First-principles data

| crystal | system | method | remark | result |
|---|---|---|---|---|
| shorted metal-ferroelectric-metal structure of Pca2_1 ZrO2(001) with Ti-terminated TiN(111) as top and bottom electrodes | 8 cation planes thick, rock-salt TiN strained to fit the film, abrupt single-domain model, polarization counted from cubic fluorite, with 1/2 O removed and 1/2 N added for each outermost cation at its top interface | PBEsol with a finer k-mesh on r2SCAN+rVV10 geometries | not checked against measurements | energy difference between polarization states (up minus down) -0.20 J/m^2 |
| layered hexagonal (held flat) GaN with Zn on 25% of the cation sites and Sn on 25% of the cation sites | stress-free, one quasi-random Ga24Zn12Sn12N48 cell | r2SCAN+rVV10 | not checked against measurements | lattice constant a 3.412 Å; unit-cell dimension along the c axis 4.800 Å |